Simulation summary

MnGa2 (space group P-1), (121) slab by r2SCAN meta-GGA -> work function Φ 4.2 eV
Ni2PtGa3 (space group Cmmm), (001) slab, spin-restricted by r2SCAN meta-GGA -> work function Φ 4.5 eV
Ba2NiGe2 (space group Cmmm), (310) slab, spin-restricted by r2SCAN meta-GGA -> work function Φ 2.8 eV
Sr2Pd2In (space group C2/c), (11-1) slab by r²SCAN+rVV10 -> work function Φ 3.0 eV
ScHf2N (space group C2221), (130) surface by r2SCAN meta-GGA -> work function Φ 3.4 eV
CaTaO3 (space group Pnma), (210) slab by r2SCAN meta-GGA -> work function Φ 2.9 eV
Ni2CuAl (space group I4/mmm), (110) slab, spin-restricted by r2SCAN meta-GGA -> work function Φ 4.1 eV
RbHf5N6 (space group P63/mmc), (0001) surface by r2SCAN meta-GGA -> work function Φ 2.6 eV
Ni4GeP (space group Pnma), (210) slab, spin-restricted by r2SCAN meta-GGA -> work function Φ 4.9 eV
MnAlSi (space group I4mm), (110) slab, spin-restricted by r2SCAN meta-GGA -> work function Φ 4.3 eV
Na2Ni3Ge5 (space group Ibam), (121) surface, no spin by r²SCAN+rVV10 -> work function Φ 3.3 eV
Zr6GeSi (space group P-4), (120) slab by r2SCAN meta-GGA -> work function Φ 3.6 eV
RhIrP (space group F-43m), (100) slab by r2SCAN meta-GGA -> work function Φ 5.0 eV
B2 CoAl (space group Pm-3m), (110) surface by r2SCAN meta-GGA -> work function Φ 5.0 eV
Zr2Pb2C (space group P-3m1), (0001) slab by r2SCAN meta-GGA -> work function Φ 4.8 eV
Y6MoSb2 (space group P-62m), (10-10) surface by r2SCAN meta-GGA -> work function Φ 3.1 eV